Computed values

r2SCAN gives CrRh3 (space group Pmmn) an electrons per atom (filled shells, Cr 3d) of 4.9, a band centre from the Fermi level (filled shells, Cr 3d) of -2.25 eV, an electrons per atom (filled shells, Rh 4d) of 8.2 and a band centre from the Fermi level (filled shells, Rh 4d) of -3.18 eV.

r2SCAN+U predicts that Bi₂NiTiO₆ (space group P2₁/c) has an energy above hull of 37 meV/atom, a density of 8.59 g/cm³ and a formation energy with spin-orbit coupling of -1.809 eV/atom.

r2SCAN predicts that Ho₆WO₁₂ (space group R-3) has a nearest neighbours (W–O) of 1.94 Å and a nearest neighbours (Ho–O) of 2.17 Å.

r2SCAN gives DyPdPb (space group P-62m) an electrons per atom (filled shells, Pb 6p) of 2.8 and a band centre from the Fermi level (filled shells, Pb 6p) of -2.82 eV.

r2SCAN predicts that Hf₂Rh₄Pd₂B (space group I4/mmm) has a states at Fermi level with spin-orbit coupling of 0.52 per eV per atom.

r2SCAN+U gives CdInVF6 (space group C2) an electron density of states mass of 7.4 m_e, an effective density of conduction states at 300 K of 5.1e+20 per cm³, a distance to the next conduction band of its spin of 1.20 eV, a distance to the conduction bottom of the other spin of 1.18 eV, a hole mass of 5.0 m_e and a hole density of states mass of 4.9 m_e.

r2SCAN gives Ca₅YPt₆ (space group Cmmm) a mean Bader basin volume (Ca) of 12.6 Å³, a mean Bader basin volume (Y) of 14.0 Å³ and a mean Bader basin volume (Pt) of 29.0 Å³.

r2SCAN+rVV10 predicts that C₆H₈Cl₂N₄O₈ (space group P2₁/c) has a distance to the next valence band of 0.00 eV.

r2SCAN shifted to the HSE06 gap predicts that AcHCl₂ (space group P2₁/m) has a refractive index at 589 nm (at 53° from c) of 1.89, a refractive index at 589 nm (at 34° from a) of 1.91 and a refractive index at 589 nm (along b) of 1.93.

r2SCAN gives CsRa₂BiO₅ (space group Immm) a r2SCAN gap without the coupling of 1.72 eV.

r2SCAN predicts that CaLaMgTaO₆ (space group Pc) has a mean Bader charge (Ca) of 1.61 e, a mean Bader charge (La) of 2.15 e, a mean Bader charge (Mg) of 1.76 e, a mean Bader charge (Ta) of 2.97 e and a mean Bader charge (O) of -1.41 e.

r2SCAN predicts that Y2NS (space group P63/mmc) has a field gradient Vzz (Y) of -0.40 ×10²¹ V/m², a field gradient's asymmetry (Y) of 0.00, a field gradient Vzz (N) of 0.25 ×10²¹ V/m², a field gradient's asymmetry (N) of 0.00, a quadrupole coupling size (N) of 0.126 MHz and a highest NQR line (N) of 0.095 MHz.